DFT results

Cr$_{3}$Cu$_{2}$ [No. 139], at 4 GPa / r2SCAN (remark: doubtful) / density of states within about 0.2 eV of the Fermi level 0.434 states/eV per atom / spin polarisation near the Fermi level 25.04 % / largest spin moment on one atom 2.865 μB
NbAl [No. 198] / HSE06 / density of states within about 0.2 eV of the Fermi level 0.649 states/eV per atom
ordered Sn$_{0.25}$Si$_{0.75}$ [No. 63], -3% biaxial strain in (001), no Poisson relaxation / HSE06 / density of states within about 0.2 eV of the Fermi level 0.058 states/eV per atom
CdZn$_{4}$Al$_{2}$ [No. 12] / r2SCAN (remark: doubtful) / density of states within about 0.2 eV of the Fermi level 0.307 states/eV per atom
cubic perovskite BaFeO$_{3}$, (111) plane strained biaxially by +2.4% / HSE06 / density of states within about 0.2 eV of the Fermi level 0.098 states/eV per atom / spin polarisation near the Fermi level 99.91 % / largest spin moment on one atom 3.777 μB / energy relative to the unstrained cell 14.74 meV/atom / mean in-plane stress, positive in tension 7.654 GPa
PdAg$_{3}$ [No. 139] / r2SCAN / density of states within about 0.2 eV of the Fermi level 0.260 states/eV per atom / Drude plasma energy (mean over directions) 7.431 eV / Drude plasma energy (in the basal plane) 7.259 eV / Drude plasma energy (along c) 7.762 eV / resistivity times mean free path, ρλ (mean over directions) 10.60 10⁻¹⁶ Ω m² / resistivity times mean free path, ρλ (in the basal plane) 11.05 10⁻¹⁶ Ω m²
Sn$_{2}$PbSi [No. 5] / r2SCAN / density of states within about 0.2 eV of the Fermi level 0.058 states/eV per atom / shear modulus (Hill average) 26.00 GPa / Young's modulus (Hill average) 65.59 GPa / Poisson's ratio (Hill average) 0.261 / longitudinal speed of sound in a polycrystal 3.639 km/s / transverse speed of sound in a polycrystal 2.069 km/s
Zn$_{3}$Al [No. 139] / PBEsol / density of states within about 0.2 eV of the Fermi level 0.291 states/eV per atom / mean Fermi velocity 14.12 10⁵ m/s / Drude plasma energy (mean over directions) 11.72 eV / Drude plasma energy (in the basal plane) 11.83 eV / Drude plasma energy (along c) 11.49 eV / resistivity times mean free path, ρλ (mean over directions) 5.867 10⁻¹⁶ Ω m²
ZrTiSe$_{2}$Te$_{2}$ [No. 156], +0.5% uniaxial deformation along [11$\bar{2}$0] / r2SCAN+rVV10 / density of states within about 0.2 eV of the Fermi level 0.275 states/eV per atom
YZnSn$_{2}$ [No. 129], (001) plane strained biaxially by +0.5% / PBEsol / density of states within about 0.2 eV of the Fermi level 0.415 states/eV per atom / energy relative to the unstrained cell 0.435 meV/atom / mean in-plane stress, positive in tension 0.655 GPa
ZrMoN [No. 129], +1% strain along the [110] axis, no transverse cell relaxation / PBEsol / density of states within about 0.2 eV of the Fermi level 0.429 states/eV per atom / Drude plasma energy (mean over directions) 5.160 eV / resistivity times mean free path, ρλ (mean over directions) 11.62 10⁻¹⁶ Ω m² / energy relative to the unstrained cell 2.092 meV/atom / uniaxial stress, positive in tension 4.935 GPa
Sc$_{2}$PO [No. 166] / LDA / density of states within about 0.2 eV of the Fermi level 0.360 states/eV per atom / mean Fermi velocity 5.388 10⁵ m/s / Drude plasma energy (mean over directions) 4.825 eV / Drude plasma energy (in the basal plane) 4.575 eV / Drude plasma energy (along c) 5.290 eV / resistivity times mean free path, ρλ (mean over directions) 12.80 10⁻¹⁶ Ω m²
fluorite-type PtAl2 [Fm-3m] / LDA / density of states within about 0.2 eV of the Fermi level 0.392 states/eV per atom / mean Fermi velocity 9.945 10⁵ m/s
AgZrZnSn [No. 47], at the lattice parameters of MgZrZnSn / LDA / density of states within about 0.2 eV of the Fermi level 0.371 states/eV per atom / mean Fermi velocity 6.088 10⁵ m/s
TiTa$_{2}$Ir [No. 131] / LDA / density of states within about 0.2 eV of the Fermi level 0.690 states/eV per atom
Ba2LiAuAs2 [P-6m2] / HSE06 / density of states within about 0.2 eV of the Fermi level 0.018 states/eV per atom / shear modulus (Hill average) 31.78 GPa / Young's modulus (Hill average) 77.65 GPa / elastic constant C11 102.3 GPa / elastic constant C12 29.72 GPa / elastic constant C13 22.94 GPa
VCr$_{2}$ [No. 139] / LDA / density of states within about 0.2 eV of the Fermi level 0.479 states/eV per atom / mean Fermi velocity 5.836 10⁵ m/s
Sc3Se2S [Immm], +2% uniaxial strain along [001] / rSCAN / density of states within about 0.2 eV of the Fermi level 0.522 states/eV per atom
Al$_{5}$N$_{2}$As$_{3}$ [No. 160] / LAK / density of states within about 0.2 eV of the Fermi level 0.041 states/eV per atom
L12 Ni3Ge [Pm-3m] / HSE06 (remark: doubtful: the average over energy may be far from the value at the Fermi level itself, and can even change the other way) / density of states within about 0.2 eV of the Fermi level 0.354 states/eV per atom
Ti$_{3}$N$_{2}$ [No. 167], at the lattice parameters of Zr$_{3}$N$_{2}$ / HSE12 / density of states within about 0.2 eV of the Fermi level 0.345 states/eV per atom
Y$_{2}$PtNi [No. 123] / HSE12 / density of states within about 0.2 eV of the Fermi level 0.448 states/eV per atom
Ni4MnGe3 [Im-3m] / HSE06 (remark: not the ground state) / density of states within about 0.2 eV of the Fermi level 0.243 states/eV per atom / spin polarisation near the Fermi level -3.01 % / largest spin moment on one atom 4.209 μB
Ru$_{3}$Zn [No. 187], (10$\bar{1}$0) plane strained biaxially by +2% / r2SCAN / density of states within about 0.2 eV of the Fermi level 0.581 states/eV per atom / mean Fermi velocity 5.046 10⁵ m/s / energy relative to the unstrained cell 16.72 meV/atom / mean in-plane stress, positive in tension 9.452 GPa
HfTa2N [P4/nmm] / OFR2 / density of states within about 0.2 eV of the Fermi level 0.655 states/eV per atom
SrAu$_{2}$ [No. 227], at the lattice parameters of SrPd$_{2}$ / HSE06 / density of states within about 0.2 eV of the Fermi level 0.538 states/eV per atom
Fe3PtB2 [Fmm2], on the lattice of Fe3NiB2 / HSE06 / density of states within about 0.2 eV of the Fermi level 0.256 states/eV per atom / spin polarisation near the Fermi level -24.75 % / largest spin moment on one atom 2.930 μB
B2 FeSi, at 3 GPa / LDA / density of states within about 0.2 eV of the Fermi level 0.358 states/eV per atom / mean Fermi velocity 2.028 10⁵ m/s
Ti$_{2}$Ge [No. 140] / r2SCAN+SOC / density of states within about 0.2 eV of the Fermi level 0.458 states/eV per atom / energy relative to the P-62m structure 59.78 meV/atom
NiTe$_{2}$ [No. 58] / LDA / density of states within about 0.2 eV of the Fermi level 0.589 states/eV per atom
PtNi5 [P-6m2], +1.5% biaxial strain in the (0001) plane / HSE06 / density of states within about 0.2 eV of the Fermi level 0.251 states/eV per atom / spin polarisation near the Fermi level 5.41 % / largest spin moment on one atom 1.328 μB
Sn2SiGe2 [R3m], at 2 GPa / vdW-DF3-opt1 / density of states within about 0.2 eV of the Fermi level 0.106 states/eV per atom